Calculated properties

Compound & Functional & Remark & Hole barrier [eV] \\
\hline
largely disordered Hf3Ba on amorphous ZrO2 with 7 O/nm² between them & r2SCAN with HSE06 band edges & a learned potential made the glass; doubtful & 4.362 \\
MoN(10-10) [P6_3mc]/BiOF(001) [P4/nmm] & r2SCAN+rVV10 with HSE06 band edges & this method failed a lab check: a barrier's change between two metals on one substrate & 3.96 \\
a-Al2O3 with a Ni3Zr metal gate & r2SCAN with HSE06 band edges & a learned potential made the glass; doubtful & 4.272 \\
crystalline Hf3TiC4 on amorphous Al2O3 & r2SCAN with HSE06 band edges & a learned potential made the glass; doubtful & 3.577 \\
a-ZrO2 with a crystalline Os metal gate & r2SCAN with HSE06 band edges & a learned potential made the glass; doubtful & 3.341 \\
amorphous Si0.6Zr0.4O1.71N0.19 on GaN & r2SCAN with hybrid band edges & a learned potential made the glass & 0.953 \\
a-HfO2 with a crystalline Ta metal gate, with 2 interfacial O atoms per nm² & r2SCAN with HSE06 band edges & a learned potential made the glass; doubtful & 4.155 \\
crystalline TaZrC2 on amorphous Al2O3 & r2SCAN with HSE06 band edges & a learned potential made the glass; doubtful & 4.291 \\
a-HfO2 with a TlZr metal gate & r2SCAN with HSE06 band edges & a learned potential made the glass; doubtful & 4.142 \\
a-HfO2 with a largely disordered HfNi metal gate, with 7 interfacial O atoms per nm² & r2SCAN with HSE06 band edges & a learned potential made the glass; doubtful & 4.205 \\
a-Al2O3 with a crystalline TaYN2 metal gate, with 4.5 interfacial O atoms per nm² & r2SCAN with HSE06 band edges & a learned potential made the glass; doubtful & 4.418 \\
crystalline TiAlN2 on amorphous HfSiO4 with 2 O/nm² between them & r2SCAN with HSE06 band edges & a learned potential made the glass; doubtful & 4.399 \\
a-HfO2 with a crystalline WC metal gate & r2SCAN with HSE06 band edges & a learned potential made the glass; doubtful & 3.761 \\
a-ZrO2 with a crystalline Ti3WC4 metal gate, with 4.5 interfacial O atoms per nm² & r2SCAN with HSE06 band edges & a learned potential made the glass; doubtful & 4.211 \\
crystalline W3TiC4 on amorphous HfSiO4 with 7 O/nm² between them & r2SCAN with HSE06 band edges & a learned potential made the glass; doubtful & 3.928 \\
PdTe2/1L-BiOCl junction & r2SCAN+rVV10 with HSE06 band edges & this method failed a lab check: a barrier's change between two contacts, against spectra & 3.424 \\
a-HfO2 with a Ti3Pt metal gate & r2SCAN with HSE06 band edges & a learned potential made the glass; doubtful & 4.232 \\
a-HfO2 with a largely disordered Be3Nb metal gate, with 2 interfacial O atoms per nm² & r2SCAN with HSE06 band edges & a learned potential made the glass; doubtful & 4.233 \\
a-Al2O3 with a crystalline AgHf metal gate & r2SCAN with HSE06 band edges & a learned potential made the glass; doubtful & 4.775 \\
a-Ta0.9Al0.1O2.06N0.23/4H-SiC & r2SCAN with hybrid band edges & a learned potential made the glass & 1.77 \\
a-Ca0.6Sc0.4O1.2/GaN & r2SCAN with hybrid band edges & a learned potential made the glass & 1.004 \\
a-HfO2 with a crystalline TaWC2 metal gate & r2SCAN with HSE06 band edges & a learned potential made the glass; doubtful & 3.887 \\
a-HfO2 with a crystalline HfC metal gate, with 7 interfacial O atoms per nm² & r2SCAN with HSE06 band edges & a learned potential made the glass; doubtful & 4.279 \\
a-SiO2 with a Hf3V metal gate & r2SCAN with HSE06 band edges & a learned potential made the glass; doubtful & 5.682 \\
a-HfO2 with a Sn3Ni metal gate & r2SCAN with HSE06 band edges & a learned potential made the glass; doubtful & 3.654 \\
TiN(100) [Fm-3m]/PbCl2(100) [Pnma] & r2SCAN+rVV10 with HSE06 band edges & this method failed a lab check: a barrier's change between two metals on one substrate & 3.96 \\
largely disordered Zn3Hf on amorphous HfO2 with 2 O/nm² between them & r2SCAN with HSE06 band edges & a learned potential made the glass; doubtful & 4.197 \\
P4/mmm TiAlN2(001) [rock salt (100)] on R-3m Bi2Se3(0001) & r2SCAN+rVV10 with HSE06 band edges & this method failed a lab check: a barrier's change between two metals on one substrate & 1.41 \\
SrW on amorphous ZrO2 & r2SCAN with HSE06 band edges & a learned potential made the glass; doubtful & 4.345 \\
a-Si0.6Zr0.4O1.22N0.52/4H-SiC & r2SCAN with hybrid band edges & a learned potential made the glass & 1.318 \\
a-Al2O3 with an IrTi metal gate & r2SCAN with HSE06 band edges & a learned potential made the glass; doubtful & 4.347 \\
a-Al2O3 with a BaTa metal gate & r2SCAN with HSE06 band edges & a learned potential made the glass; doubtful & 5.11 \\